Computed values

Al3P2As (#156) by DFT-LDA → electron effective mass 0.31 electron masses
HfSnO4 (#88) by DFT (PBEsol) → mean electronic relative permittivity 5.142, long-wavelength refractive index (mean over directions) 2.268, birefringence (extraordinary less ordinary index) -0.098
C15 LaCo2 (Fd-3m) by MACE-MPA-0 (machine-learned potential) → volume 16.4 Å³ per atom
In2AlGaS4 (#121) by rMS-RPBEl → density of states within about 0.2 eV of the Fermi level 0.092 states/eV per atom
CrB-type scandium monosilicide, under uniaxial strain of -3% in the [010] direction, other dimensions fixed by hybrid DFT (HSE06) → density of states within about 0.2 eV of the Fermi level 0.401 states/eV per atom, mean Fermi velocity 5.634 10⁵ m/s, energy relative to the unstrained cell 13.97 meV/atom, uniaxial stress, positive in tension -8.617 GPa
Y3Co2Ga (#123), using the Sc3Co2Ga cell parameters by DFT (PBEsol) (remark: without LO-TO splitting) → highest zone-center phonon 249 cm⁻¹
HfSn3SSe7 (#156) by rVV10 → electron effective mass 0.45 electron masses
MgAg2SiSe4 (#121) by r2SCAN+SOC (remark: doubtful) → hole mass (harmonic mean over directions) 0.391 m_e
SrCaCu2Ga2 (#164) by MACE-MPA-0 (machine-learned potential) → shear modulus (Hill average) 20.72 GPa, Young's modulus (Hill average) 52.86 GPa, elastic constant C11 84.95 GPa, elastic constant C12 31.86 GPa, elastic constant C13 30.59 GPa, elastic constant C33 35.98 GPa
MgAl2Se4 (#121), (001)-plane biaxial strain: -1.5% by DFT (PBEsol) → energy relative to the unstrained cell 2.902 meV/atom, mean in-plane stress, positive in tension -1.280 GPa
MgAgSe2O6 (#12), -1.2% strain applied along the [100] axis by SevenNet-l3i5 (machine-learned potential) → energy relative to the unstrained cell 0.208 meV/atom, uniaxial stress, positive in tension -0.356 GPa
tetragonal perovskite barium metatitanate, (110)-plane biaxial strain: -0.8% by rigid-ion Morse (force field) (remark: doubtful) → energy relative to the unstrained cell 1.814 meV/atom, mean in-plane stress, positive in tension -2.861 GPa
Pd2Ni4ZnCd5 (#139), at 6 GPa by hybrid DFT (HSE06) → calculated band gap 0.00 eV
BeCuGe2As4 (I-42m) by DFT (PBEsol) → lowest optical phonon at the zone centre (negative if imaginary) 80.95 cm⁻¹
Ni3PdIn8 (Pm-3m) by DFT (PBEsol) → formation energy -0.22 eV per atom
Hf2VSe4Te2 (#156) by hybrid DFT (HSE06) → density of states within about 0.2 eV of the Fermi level 0.183 states/eV per atom, spin polarisation near the Fermi level 47.31 %, largest spin moment on one atom 1.831 μB
GeV2C2Sn (#156) by DFT (PBEsol) (remark: doubtful: the cells may be in different spin or electronic states, so their differences needn't come from the stated change) → density of states within about 0.2 eV of the Fermi level 0.790 states/eV per atom, spin polarisation near the Fermi level -8.32 %, largest spin moment on one atom 0.987 μB
full-Heusler Co2FeAl, +0.75% strain applied along the [111] axis by DFT (PBEsol) (remark: without LO-TO splitting) → highest zone-center phonon 362 cm⁻¹
W2CrSi2C5 (P3m1), on the lattice of W2HfSi2C5 by PBEsol+SOC → magnetic moment 0.16 μB per atom
Li3ScAs2 (#164) by DFT (r2SCAN) → density of states within about 0.2 eV of the Fermi level 0.030 states/eV per atom
HfTiPd2W2 (#44), under uniaxial strain of +2.25% in the [010] direction, other dimensions fixed by DFT (r2SCAN) → calculated band gap 0.00 eV
TaAgCu2 (#225) by DFT (PBEsol) → volume 14.0 Å³ per atom
CoNiGe4 (#166), at 5 GPa by MACE-MPA-0 (machine-learned potential) → lowest optical phonon at the zone centre (negative if imaginary) 71.84 cm⁻¹
Ca4PAsO (I4mm) by DFT (PBEsol) → volume 21.6 Å³ per atom